* tetragonal SiS2 (space group I-42d), at 1.5 GPa: rSCAN conduction-band effective mass 0.47 m0
* KAg2BiCl6 (space group R-3): r²SCAN conduction-band effective mass 1.01 m0
* Li3AsO4 (space group P-43n), +3% biaxial (001) strain at constant perpendicular cell length: r²SCAN conduction-band effective mass 0.57 m0
* Al2TeS4 (space group C2/m), shear strain of +4.5% between the [010] and [100] directions: GLLB-SC conduction-band effective mass 0.49 m0
* ordered Y3Sc0.5Ga0.5N4 (space group P2/m), (001)-plane biaxial strain: +1.5%: r²SCAN (remark: doubtful) conduction-band effective mass 0.26 m0
* SnS2O8 (space group C2/m), at 1 GPa: HSE06 conduction-band effective mass 0.71 m0
* CdClI (space group P21/m), +3.6% axial strain in the [001] direction: GLLB-SC conduction-band effective mass 0.37 m0
* HgPbZn2S3Se (space group Cm): r²SCAN+rVV10 conduction-band effective mass 0.28 m0
* Ca2HgO3 (space group P-3m1): v2-sregTM conduction-band effective mass 0.37 m0
* SeOH2 (space group Pca21), at 6 GPa: r²SCAN+D3(BJ) conduction-band effective mass 0.33 m0
* C5H4N2O3Te2 (space group P-1): vdW-DF3-opt1 conduction-band effective mass 1.95 m0
* 4H-ZnS, shear strain of +3.6% between the [0001] and [1-100] directions: GLLB-SC conduction-band effective mass 0.20 m0 [measured: unstrained ZnS (phase not stated): electron mass = 0.27 m_e]
* C2H6Cl5TaTe (space group Cmc21): rVV10 (remark: doubtful) conduction-band effective mass 4.50 m0
* ordered Ga0.5Al0.5N (space group Cm): PBEsol conduction-band effective mass 0.24 m0
* C18H4F4N4S4 (space group P-1): r²SCAN+rVV10 (remark: doubtful) conduction-band effective mass 2.05 m0
* ordered W0.5Mo0.5S1.5Se0.5, 2D form, uniaxially strained in-plane by +2%, normal to a shortest lattice vector: HSE06 conduction-band effective mass 0.33 m0
* Sr4Ga6O12S (space group I-43m), (001)-plane biaxial strain: +1.5%: r²SCAN conduction-band effective mass 0.41 m0
* Sr2PbSb2 (space group Cmc21): vdW-DF-cx (remark: doubtful) conduction-band effective mass 0.36 m0
* K2PdH6 (space group Fm-3m): LDA conduction-band effective mass 0.55 m0
* C12H16CdN2Se8 (space group C2/m): PBEsol+D3 conduction-band effective mass 1.30 m0
* ScInBr6 (space group Fm-3m): MS2 (remark: doubtful) conduction-band effective mass 0.26 m0
* SrZnSi2O6 (space group R-3), on the lattice of SrZnC2O6: PBEsol conduction-band effective mass 0.42 m0
* CuHS (space group Aem2): r²SCAN+D3(BJ) conduction-band effective mass 0.25 m0
* N3Cl (space group Cmc21), at 4 GPa: r²SCAN conduction-band effective mass 1.18 m0
* MgPb3S4 (space group C2/m): AK13 conduction-band effective mass 0.39 m0
* ScN (space group P42/mnm), same cell size and shape as GaN: HSEsol conduction-band effective mass 0.45 m0
* ordered Cs0.5K0.5Te0.5Se0.5 (space group P3m1), -1.2% axial strain in the [11-20] direction: HSE06 conduction-band effective mass 0.36 m0
* MgSnBr6 (space group P312): MGGAC conduction-band effective mass 0.35 m0
* BaPbSn2O6 (space group Amm2): revTPSS conduction-band effective mass 0.33 m0
* Ga2SeSTe (space group Cc): optB88-vdW (remark: doubtful) conduction-band effective mass 0.41 m0
* Ag4SiGeS6 (space group Cm): PBEsol+D3(BJ) conduction-band effective mass 0.18 m0
* C8H16N2O8S2 (space group P-1), at 4.5 GPa: rVV10 conduction-band effective mass 3.70 m0